Calculated properties

Crystal & Symmetry & Case & Functional & Remark & Surface energy per unit area [J m⁻²] & measured \\
\hline
thortveitite-type calcium pyroarsenate & - & (110) facet, 5.5 Å thin film & PBEsol+D3(BJ) & doubtful: it includes the strain energy of another functional's geometry & 0.96 & - \\
stannite CuZn$_{2}$InS$_{4}$ & - & (100) facet, 13.6 Å thin film & PBEsol & - & 0.99 & - \\
ordered Sn$_{0.5}$Si$_{1.5}$GeC & Fmm2, orthorhombic & (110) facet, 7.4 Å thin film & LDA & doubtful: it includes the strain energy of another functional's geometry & 1.22 & - \\
MgTaIrZn & F-43m & (110) surface, 8.9 Å film & GAM & doubtful: it includes the strain energy of another functional's geometry & 2.14 & - \\
Au$_{3}$InAl & P2$_{1}$/m, monoclinic & (010) facet, 8.5 Å thin film & LDA & doubtful: it includes the strain energy of another functional's geometry & 1.20 & - \\
HfTi4C5 & C2/m & (110) surface, 8.8 Å film & r²SCAN+SOC & doubtful: it includes the strain energy of another functional's geometry & 3.71 & - \\
Mg$_{3}$RhAl$_{3}$Si$_{2}$ & P$\bar{6}$2m, hexagonal & (10$\bar{1}$0) facet, 5.8 Å thin film & r2SCAN & - & 1.11 & - \\
ordered Mg$_{0.25}$Zn$_{0.75}$S$_{0.25}$Se$_{0.75}$ & P3m1, trigonal & (11$\bar{2}$0) facet, 7.9 Å thin film & r2SCAN & - & 0.39 & - \\
ZrS2 & Fd-3m & (001) surface, 5.1 Å film & r²SCAN+SOC & doubtful: it includes the strain energy of another functional's geometry & 0.54 & - \\
MgLa$_{3}$Al & Cmcm, orthorhombic & (001) facet, 5.4 Å thin film & PBEsol & - & 0.85 & - \\
Au4In3Sb3 & P3m1 & (11-20) surface, 4.6 Å film & HSE06 & doubtful: it includes the strain energy of another functional's geometry & 0.46 & - \\
rubidium potassium tin antimonide (RbK2SnSb3) & Cm, no. 8 & (0 1 0) surface plane, 8.6 Å thick layer & LDA & doubtful: it includes the strain energy of another functional's geometry & 0.48 & - \\
Sc$_{4}$Zn & I4/mmm, tetragonal & (101) facet, 9.6 Å thin film & r2SCAN & - & 1.49 & - \\
CsCl-type CaPd & Pm$\bar{3}$m, cubic & (110) facet, 14.7 Å thin film & LDA (VWN) & doubtful: it includes the strain energy of another functional's geometry & 0.91 & - \\
Ag$_{3}$CuIn$_{3}$ & P6$_{3}$/mmc, hexagonal & (10$\bar{1}$1) facet, 7.6 Å thin film & PBEsol & - & 0.84 & - \\
Pt4Pd3 & Immm & (100) surface, 5.5 Å film & BEEF-vdW & doubtful: it includes the strain energy of another functional's geometry & 1.79 & - \\
Fe (iron) & R$\bar{3}$m, rhombohedral & (0001) facet, 3.9 Å thin film & PBEsol & - & 3.11 & Fe (Im-3m): mean surface energy = 1.95 J/m² \\
Mg$_{2}$Sc$_{2}$Co & I4/mmm, tetragonal & (101) facet, 12.3 Å thin film & PET-OMat-S (machine-learned potential) & - & 1.06 & - \\
TiNbRu$_{3}$Al & Amm2, orthorhombic & (010) facet, 8.6 Å thin film & PET-MAD-S 1.6 (machine-learned potential) & - & 2.63 & - \\
MgSc$_{4}$PdCu$_{2}$ & R$\bar{3}$m, rhombohedral & (11$\bar{2}$0) facet, 9.3 Å thin film & PET-OMAD-S (machine-learned potential) & - & 1.14 & - \\
HfPd4In3 & I4/mmm & (100) surface, 11.6 Å film & HISS & doubtful: it includes the strain energy of another functional's geometry & 1.23 & - \\
Ti$_{4}$Mo$_{3}$ & R$\bar{3}$m, rhombohedral & (10$\bar{1}$1) facet, 11.3 Å thin film & vdW-DF3-opt1 & doubtful: it includes the strain energy of another functional's geometry & 2.44 & - \\
BaAg2BSe4 & I-42m & (100) surface, 17.0 Å film & r2SCAN & - & 0.42 & - \\
MnAu$_{2}$Ga & Fm$\bar{3}$m, cubic & (110) facet, 4.5 Å thin film & LDA & doubtful: it includes the strain energy of another functional's geometry & 1.19 & - \\